Simulation summary

Task: estimate the HISS result for the La-Ag-Zn-Au compound La₁₀Ag₈ZnAu in I4/mmm.
Answer: theoretical band gap 0.00 eV

Task: estimate the DSH result for C21H12OTe2 in P2/c (remark: doubtful: the cells may differ in a second way, such as a distortion that only some of them made, so their differences needn't come from the stated change).
Answer: theoretical band gap 1.84 eV